{"compound": "S on Sc sites at the coincidence-matched interface of N-terminated wurtzite AlN(000-1) with Al3Sc(111)", "system": "substitutional at the Sc site under greatest compression, 1.16 nm² per solute, 4:13 supercell matching, rotation 13.9°, in-plane strain in AlN of 3.2% and 3.2%", "method": "r2SCAN meta-GGA", "remark": "not checked against measurements; an idealized interface, with no sites tried inside the AlN; the solute relaxes over 1 Å off that site", "E_seg relative to a substitutional site in bulk Al3Sc (negative if bound) [eV]": -1.58}
{"compound": "Co substituting for Al at the Al3Sc(111)/N-terminated WC-type TaN(0001) coincidence interface", "system": "areal solute density 1/0.87 nm⁻², commensurate 1:4 surface cells, θ = 0°, ε(TaN) = -1.6%, -1.6%", "method": "RPBE", "remark": "not checked against measurements; an idealized interface, with no sites tried inside the TaN", "ΔE_seg for the lowest-energy segregation site, bulk Al3Sc substitutional reference (negative = attractive) [eV]": -0.07}